Simulation summary

crystal, system, method, remark, result
gaseous CoH(CH2CHCH2)(SiH3)(CO)2, -, ωB97X-D3(BJ), -, dipole moment 2.62 D
"Se-doped ZnO (P63mc, 1.39% of O sites substituted, 5.9×10²⁰ cm⁻³)", "periodic charge-neutral doping, pristine r2SCAN lattice constants, SOC not included", LAK on r2SCAN geometries, not checked against measurements, shift on doping of the lowest level into which the valence band edge splits -0.092 eV; spectral weight of the lowest level into which the valence band edge splits 24 %; shift on doping of the second-lowest level into which the valence band edge splits 0.088 eV; spectral weight of the second-lowest level into which the valence band edge splits 67 %